Calculated properties

crystal & system & functional & remark & initial-state energy on the reaction path, measured from the bare neutral site and isolated NH$_{3}$ [eV] & final-state energy relative to the isolated neutral site and gas-phase NH$_{3}$ [eV] \\
\hline
a regular Si-N bond near the interface of nitrided SiO2 on the polar faces of 4H-SiC & 0.3 Å into the amorphous SiO2 from interface 1, the Si face, (0001), of 4H-SiC against nitrided SiO2, total charge 0, reaction: Si-N + NH3 → Si-NH2 + H-N & r2SCAN+rVV10 & one path at one site in one model; not checked against measurements & -0.14 & 2.03 \\